## β-Si3N4(0001) with 6.0 NH2 and 6.0 NH per nm², etch step (*N)SnF3 + HCl(g) → *NH + SnClF3(g) (HCl breaking the last Sn-N back bond; once the site has reacted with 2 HF; Sn in place of the reacting Si atom; the site also has a dative bond to *NH; the site also has a dative bond to *NH2), 1.50 nm² cell
r²SCAN+rVV10 results
length of the new nitrogen–hydrogen bond in the reaction product: 1.01 Å